DFT results

- CoPS (P213): r2SCAN+rVV10 magnetic moment per atom 0.00 μB per atom
- YBiAl2O6 (Pmc21, no. 26): r2SCAN magnetic moment per atom 0.00 μB per atom
- Cs2PbMo2O8 (P-3m1, no. 164): r2SCAN magnetic moment per atom 0.00 μB per atom
- La4BiO4I (C2/m, no. 12): r2SCAN+rVV10 magnetic moment per atom 0.00 μB per atom
- NaBSe2 (C2/m, no. 12): r2SCAN magnetic moment per atom 0.00 μB per atom
- Ni2Si7P7 (C2): PBE magnetic moment per atom 0.00 μB per atom
- Li2GeO3 (Pnma): r2SCAN magnetic moment per atom 0.00 μB per atom
- CrO(SO4) (P-1, no. 2): r2SCAN+U magnetic moment per atom 0.29 μB per atom
- K3Na2Mn2I9 (R3, no. 146): r2SCAN magnetic moment per atom 0.62 μB per atom
- PtCOCl2 (P-4, no. 81): r2SCAN+D4 magnetic moment per atom 0.00 μB per atom
- Cs2MgF4 (I4/mmm, no. 139): r2SCAN0 magnetic moment per atom 0.00 μB per atom
- RbSnI3 (Cmcm): r2SCAN magnetic moment per atom 0.00 μB per atom
- La2MgZn2 (Cmmm): r2SCAN magnetic moment per atom 0.21 μB per atom
- YHfNbO6 (Cc, no. 9): PBE magnetic moment per atom 0.00 μB per atom
- NbSbO4 (Pna21, no. 33): r2SCAN+rVV10 magnetic moment per atom 0.00 μB per atom
- NiPd (R-3m): r2SCAN magnetic moment per atom 0.58 μB per atom
- TaPdPt (Ama2, no. 40): r2SCAN magnetic moment per atom 0.00 μB per atom
- Fe3Ir4Si (P-3m1, no. 164): r2SCAN (remark: the magnetic order is undecided) magnetic moment per atom 0.10 μB per atom
- K3U4O12 (R-3m, no. 166): r2SCAN+U magnetic moment per atom 0.00 μB per atom
- orthorhombic barium bromide (Pnma, no. 62): PBE magnetic moment per atom 0.00 μB per atom
- Mg5In2 (Ibam, no. 72): r2SCAN magnetic moment per atom 0.00 μB per atom
- Cs3CuRhO5 (C2/m, no. 12): r2SCAN magnetic moment per atom 0.00 μB per atom
- Cu4TiS4 (I-42m, no. 121): HSE06 magnetic moment per atom 0.00 μB per atom
- TmIr2 (Fd-3m, no. 227): PBE (remark: 4f moments left out) magnetic moment per atom 0.00 μB per atom; vs experimental value: saturation moment per atom = 1 μB (MgCu2 type, 0 K)
- aluminum fluoride (Pm-3m, no. 221): r2SCAN+rVV10 magnetic moment per atom 0.00 μB per atom
- MgSc2O4 (Cmc21, no. 36): PBE magnetic moment per atom 0.00 μB per atom
- Rb2PdI5 (P4/mmm, no. 123): r2SCAN magnetic moment per atom 0.00 μB per atom
- AgCO3 (C2/m, no. 12): optB86b-vdW magnetic moment per atom 0.00 μB per atom
- Ca2Mn2PdSb4 (P4mm): r2SCAN magnetic moment per atom 0.00 μB per atom
- bismuth pyrotitanate (Fd-3m, no. 227): r2SCAN magnetic moment per atom 0.00 μB per atom
- Mg2InO2(BO3) (Pm): r2SCAN magnetic moment per atom 0.00 μB per atom
- Y6Fe14Co8Al (Fm-3m, no. 225): r2SCAN magnetic moment per atom 1.57 μB per atom